Computed values

Compound & Space group & System & Method & Remark & Result \\
\hline
Cu$_{8}$TeSe$_{3}$S$_{4}$ & P1 & - & r2SCAN & - & density of states within about 0.4 eV of the Fermi energy 0.207 states/eV per atom \\
PdAg$_{3}$PtNb & Pm & - & HSEsol & - & density of states within about 0.4 eV of the Fermi energy 0.480 states/eV per atom; ΔE$_{mix}$ vs. Cmmm NbPtPd$_{4}$ and Cmmm NbPtAg$_{4}$ -24.28 meV/atom \\
RhCoLa$_{6}$C$_{8}$ & P$\bar{1}$ & - & WC & - & density of states within about 0.4 eV of the Fermi energy 0.345 states/eV per atom \\
TaS$_{2}$ & - & bromine replacing sulfur (Br$_{S}$) in a sheet, substitution level 1/24 & HSE06 & - & density of states within about 0.4 eV of the Fermi energy 0.197 states/eV per atom \\
Ga$_{2}$In$_{4}$PdLa & P4/mmm & cadmium replacing indium (Cd$_{In}$), substitution level 1/16 & PBEsol & - & density of states within about 0.4 eV of the Fermi energy 0.310 states/eV per atom \\
Mo$_{2}$WTaSe$_{8}$ & Cm & neutral selenium vacancy (V$_{Se}$) (site 8 of 8), 24-atom simulation cell & HISS & - & density of states within about 0.4 eV of the Fermi energy 0.097 states/eV per atom \\
Cu$_{3}$Ti$_{5}$ & Im$\bar{3}$m & - & LDA & doubtful: the average over energy may be far from the value at the Fermi level itself, and can even change the other way & density of states within about 0.4 eV of the Fermi energy 1.436 states/eV per atom \\
Zr$_{2}$Hf & P$\bar{6}$2m & - & PBEsol & - & density of states within about 0.4 eV of the Fermi energy 1.097 states/eV per atom \\
Ir$_{3}$PdYb$_{2}$ & R$\bar{3}$m & - & PBEsol & doubtful: two programs disagree under PBEsol & density of states within about 0.4 eV of the Fermi energy 4.577 states/eV per atom; ΔE$_{mix}$ vs. Fd$\bar{3}$m YbIr$_{2}$ and Fd$\bar{3}$m YbPd$_{2}$ 33.70 meV/atom \\
TaSnS2Se2 & P-1 & - & TM & - & density of states within about 0.4 eV of the Fermi energy 0.328 states/eV per atom \\
Ti$_{2}$C & P$\bar{3}$m1 & neutral carbon vacancy (V$_{C}$), 27-atom simulation cell & r2SCAN & - & density of states within about 0.4 eV of the Fermi energy 0.846 states/eV per atom \\
Al$_{3}$Au$_{2}$RhZrHf$_{2}$ & Amm2 & neutral antisite hafnium on the gold sublattice (Hf$_{Au}$), 36-atom simulation cell & HSE12s & - & density of states within about 0.4 eV of the Fermi energy 0.444 states/eV per atom \\